cubic Mo (Im-3m), F_Mo–N_i pair (with F off-center), supercell size: 108 sites | RPBE on rescaled r2SCAN geometries (remark: not checked against measurements; may include binding to the vacancy beside F; the interaction reaches far, so further shells and periodic images may matter) | binding energy of the lowest-energy configuration found (positive = attractive) 1.722 eV
Ru (P63/mmc), H-N pair (interstitial H and interstitial N), 96-site supercell, 4.26 Å apart, sharing no host neighbours, H beside 6 Ru, N beside 6 Ru | RPBE on rescaled r2SCAN geometries (remark: not checked against measurements) | binding energy (positive for attraction) 0.012 eV
cubic Rh (Fm-3m), interstitial O paired with Cl substituting for Rh, supercell of 108 sites, d_pair = 3.10 Å, no host neighbors in common, CN(O–Rh) = 4 | PBEsol on rescaled r2SCAN geometries (remark: not checked against measurements; the interaction reaches far, so further shells and periodic images may matter) | binding energy (positive for attraction) 0.287 eV
cubic NiAl (Pm-3m), F-O pair (both atoms off-center substitutionals on Ni sites), CsCl type structure, 108-site supercell, 4.52 Å apart, on lattice sites 4.96 Å apart, sharing no host neighbours, F beside 2 Al, O beside 4 Al and 1 Ni | DFT-r2SCAN (remark: not checked against measurements; may include binding to the vacancies beside the guests; the interaction reaches far, so further shells and periodic images may matter) | binding energy (positive for attraction) 0.191 eV
cubic Cu (Fm-3m), interstitial O paired with Ir substituting for Cu, 108-site supercell, pair separation 4.07 Å, 1 common host neighbor, O coordinated by 6 Cu | PBEsol on rescaled r2SCAN geometries (remark: not checked against measurements) | binding energy (positive for attraction) -0.010 eV